Calculated properties

r2SCAN shifted to the HSE06 gap run on Rb2B4O5(OH)4·H2O (space group P-1) finished: zero-frequency electronic refractive index = 1.51, optical dielectric constant = 2.28, 589 nm refractive index = 1.52, optical birefringence (λ → ∞) = 0.042, birefringence (λ = 589 nm) = 0.043, Abbe number = 88
hybrid DFT (HSE06) run on rhombohedral Sr₆Bi₂Al₁₂O₂₇ (space group R3) finished: calculated Eg = 4.8 eV
DFT (r2SCAN) run on trigonal Li₂Sr₃In (space group P3̄m1) finished: formation energy per atom = -0.2 eV atom⁻¹
DFT (r2SCAN) run on tetragonal Sc₃Ru₄Si (space group P4/mmm) finished: stiffness matrix element C11 = 321 GPa, stiffness matrix element C12 = 94.1 GPa, stiffness matrix element C13 = 106 GPa, stiffness matrix element C33 = 302 GPa, stiffness matrix element C44 = 39.9 GPa, stiffness matrix element C66 = 65.8 GPa